First-principles data

Within HSE06, Si on N's site in ZnCN2 [I-42d] (remark: further charges may be stable) is found to have a (3+/1+) defect level above the top of the valence band of 1.62 eV, a (3+/1+) defect level below the bottom of the conduction band of 3.30 eV, a (1+/0) defect level above the top of the valence band of 2.27 eV, a (1+/0) defect level below the bottom of the conduction band of 2.65 eV, a (0/1-) defect level above the top of the valence band of 2.85 eV and a (0/1-) defect level below the bottom of the conduction band of 2.07 eV.
Within r2SCAN, the (110) surface of fluorite-type PtSn2 [Fm-3m] (ending in half a plane of PtSn2 over PtSn2) is found to have an electron work function of 4.4 eV.